DFT results

[r²SCAN+rVV10] clean (0001) surface of ruthenium, reaction Ru(tmm)(CO)3 → Ru(tmm)(CO)2* + CO* (Ru(tmm)(CO)3 = tricarbonyl(trimethylenemethane)ruthenium) at a full inhibitor layer of benzenethiol (bound by PhSH → C6H5* + S* + ½ H2; 1.9 per nm²), lateral cell area: 1.57 nm² (remark: the inhibitors move aside, over an unknown barrier): net Bader charge of the reacting C atom at the TS = 0.56 e
[r²SCAN+rVV10] clean (110) surface of tungsten, reaction Hf(NMe2)4 → C8H23HfN4* + H* (by C-H scission; Hf(NMe2)4 = tetrakis(dimethylamido)hafnium) at a full inhibitor layer of pyridine (bound by pyridine → C5H4N* + ½ H2; 4.7 per nm²), lateral cell area: 1.48 nm² (remark: the inhibitors move aside, over an unknown barrier): net Bader charge of the reacting C atom at the TS = 0.32 e, net Bader charge of the reacting H atom at the TS = -0.26 e